Computed values

[GGA-PBEsol] InGaP2 (R-3m): formation energy per atom = -0.16 eV per atom
[GGA-PBEsol] InGa3P3Bi (R3m): formation energy per atom = -0.15 eV per atom
[r²SCAN] Mn2GaB6 (R-3m): formation energy per atom = 0.02 eV per atom
[r²SCAN+D3(BJ)] trigonal BaCaLi2P2 (P-3m1, trigonal) (remark: doubtful: it includes the strain energy of another functional's geometry): formation energy per atom = -1.17 eV per atom
[BLYP] Mg4PdCu (I422): formation energy per atom = -0.41 eV per atom
[MACE-MPA-0 (machine-learned potential)] Zn2Si (R-3m): formation energy per atom = 0.21 eV per atom
[HSE] tetragonal Y3PdMg2 (P4/mmm, tetragonal): formation energy per atom = -0.44 eV per atom
[HSE] tetragonal WGeSi (P4/mmm, tetragonal) (remark: doubtful: it includes the strain energy of another functional's geometry): formation energy per atom = -0.13 eV per atom
[GGA-PBEsol] rhombohedral ZnMn2SnO6 (R3, rhombohedral): formation energy per atom = -1.59 eV per atom
[r²SCAN] tetragonal AgCuIn2S4 (I-4, tetragonal): formation energy per atom = -0.62 eV per atom
[r²SCAN] orthorhombic TaIr (Cmcm, orthorhombic): formation energy per atom = -0.65 eV per atom
[rSCAN] cubic MgWF6 (Fm-3m, cubic): formation energy per atom = -2.94 eV per atom
[vdW-DF3-opt2] rhombohedral NbB3 (R-3m, rhombohedral): formation energy per atom = -0.40 eV per atom
[HSE] hexagonal bismuth oxyfluoride (P63mc, hexagonal) (remark: doubtful: it includes the strain energy of another functional's geometry): formation energy per atom = -1.62 eV per atom
[SevenNet-0 (machine-learned potential)] orthorhombic In3AsS2 (Immm, orthorhombic): formation energy per atom = -0.35 eV per atom
[HSE] monoclinic Cd2Pb2AsP2Sb (C2, monoclinic): formation energy per atom = 0.03 eV per atom
[PET-OMat-S (machine-learned potential)] Mg2Zr2Li (I4/mmm) (remark: doubtful: it relaxed to a cell whose proportions differ from the given one's by over 8%): formation energy per atom = 0.16 eV per atom
[GGA-PBEsol] CaPbSe2 (R-3m): formation energy per atom = -1.27 eV per atom
[optB88-vdW] MnP-type zirconium monotelluride: formation energy per atom = -0.96 eV per atom
[SCAN] monoclinic GaAlB2P4 (Cm, monoclinic) (remark: doubtful: it includes the strain energy of another functional's geometry): formation energy per atom = -0.36 eV per atom
[GGA-PBEsol] rhombohedral Pb3Ge7 (R3m, rhombohedral): formation energy per atom = 0.19 eV per atom
[HSE] orthorhombic Mo5W (Cmmm, orthorhombic): formation energy per atom = 0.00 eV per atom
[HSE] tetragonal Zn4SeTe3 (P4/mmm, tetragonal): formation energy per atom = -0.31 eV per atom
[TM] ScZr2Zn6 (P6/mmm) (remark: doubtful: the cell isn't fully relaxed): formation energy per atom = -0.33 eV per atom